DFT results

- (111) LiSCN surface (space group Pnma), outermost layer S, subsurface Li (out of LiS) and C, from the bulk band edges: hybrid DFT (HSE06) IP 6.55 eV
- AuAsS (space group Pca21), F-for-S substitution (F_S), at the defect's most favorable μ limit: r2SCAN+rVV10 with HSE06 band edges E_form (E_F at midgap) 1.87 eV
- (11-20) 3R-AgFeO2 surface, outermost layer AgFeO2, subsurface AgFeO2: r2SCAN+U on-site magnetic moment μ of the outermost Fe atoms 3.70 μ_B
- Zn2P2S6 (space group C2/m), As-for-S substitution (As_S), 8j site at (0.25, 0.33, 0.25): r2SCAN+rVV10 with HSE06 band edges (remark: further charges may be stable) zero-phonon energy for electron capture at a centre of charge 0 1.95 eV, Franck–Condon relaxation energy on electron trapping by the 0 charge state 0.45 eV, average phonon energy for electron capture in charge state 0 34 meV, lower bound on the HR factor for electron capture at charge 0 13.0, classical electron capture barrier for charge state 0 1.27 eV, free-to-bound emission peak (radiative electron capture, initial q = 0) 1.51 eV
- (101) Ta3Pd2 surface (space group I4/mmm), outermost layer Pd, subsurface Ta and Ta: DFT (r2SCAN) work function φ 4.23 eV
- B20 CoSi (space group P213), Sb as a dilute alloying solute: DFT (r2SCAN) (remark: it replaces Si) solution energy referenced to the solute chemical potential at saturation 2.21 eV, volume change 9.7 Å³ per solute atom
- (10-10) CeGa2 surface (space group P6/mmm), outermost layer half a plane of Ce, subsurface Ga: DFT (r2SCAN) tensile surface stress τ averaged over in-plane directions 0.0 N/m
- Tm2Pd2In (space group P4/mbm), neutral vacancy on the Pd sublattice (V_Pd), Pd-rich limit: DFT (r2SCAN) formation energy before relaxation 1.86 eV, change in net magnetisation with 4f moments omitted 0.0 μ_B
- MgZr2Ag (space group P4mm), (001) surface, ending in Ag over Zr and, on the other side, ending in Mg over Zr: DFT (r2SCAN) averaged surface energy E_surf 1.09 J/m2, average tensile surface stress (τ_11 + τ_22)/2 1.1 N/m
- KInBr3 (space group P-3), Te-for-Br substitution (Te_Br), Wyckoff position 6g (0.09, 0.39, 0.12): r2SCAN+rVV10 with HSE06 band edges (0/-) CTL above the VBM 2.00 eV, (0/-) CTL below the CBM 1.32 eV
- L12 ScAl3 (space group Pm-3m), (110) surface, ending in half a plane of Al over ScAl: DFT (r2SCAN) work function φ 4.00 eV
- CaTe2O5 (space group P21/c), vacancy on the Te sublattice (V_Te), 4e Wyckoff site, (x, y, z) = (0.26, 0.68, 0.22): r2SCAN with HSE06 band edges unpaired-spin count for q = -4 0.00